DFT results

- Fe₂P (iron phosphide) in P6̄2m: r2SCAN with spin-orbit coupling in second variation orbital moment of the most magnetic atom in r2SCAN 0.054 μB
- Mn₁₁Pb₂As₆ (manganese lead arsenide) in P3̄m1: r2SCAN with spin-orbit coupling in second variation orbital moment of the most magnetic atom in r2SCAN 0.009 μB
- Fe₃Sb (iron antimonide) in P6₃/mmc: r2SCAN with spin-orbit coupling in second variation orbital moment of the most magnetic atom in r2SCAN 0.063 μB
- Fe3Ni in P63/mmc: r2SCAN with spin-orbit coupling in second variation orbital moment of the most magnetic atom in r2SCAN 0.047 μB
- CrPoI in P2₁/m: r2SCAN with spin-orbit coupling in second variation orbital moment of the most magnetic atom in r2SCAN 0.058 μB
- YFeOs intermetallic in P4₁22: r2SCAN with spin-orbit coupling in second variation orbital moment of the most magnetic atom in r2SCAN 0.080 μB
- Fe₄Os intermetallic in Fmmm: r2SCAN with spin-orbit coupling in second variation orbital moment of the most magnetic atom in r2SCAN 0.068 μB
- Co₃C (cobalt carbide) in Pnma: r2SCAN with spin-orbit coupling in second variation orbital moment of the most magnetic atom in r2SCAN 0.041 μB
- Fe₆C (iron carbide) in P3̄m1: r2SCAN with spin-orbit coupling in second variation orbital moment of the most magnetic atom in r2SCAN 0.059 μB
- ThFe₂ intermetallic in P6₃/mmc: r2SCAN with spin-orbit coupling in second variation orbital moment of the most magnetic atom in r2SCAN 0.011 μB
- Fe4CoPd6Pt7 in Pmm2: r2SCAN with spin-orbit coupling in second variation orbital moment of the most magnetic atom in r2SCAN 0.061 μB
- Y4Co18NiOs in Imm2: r2SCAN with spin-orbit coupling in second variation orbital moment of the most magnetic atom in r2SCAN 0.119 μB
- Fe₄WSiB₂ in I4/mcm: r2SCAN with spin-orbit coupling in second variation orbital moment of the most magnetic atom in r2SCAN 0.074 μB
- Mn₆FeIr₄Ga intermetallic in I4̄m2: r2SCAN with spin-orbit coupling in second variation orbital moment of the most magnetic atom in r2SCAN 0.042 μB
- Co₅Al₄Si (cobalt aluminum silicide) in P4/mmm: r2SCAN with spin-orbit coupling in second variation orbital moment of the most magnetic atom in r2SCAN 0.015 μB
- FeCoPt₂ intermetallic in P4/mmm: r2SCAN with spin-orbit coupling in second variation orbital moment of the most magnetic atom in r2SCAN 0.059 μB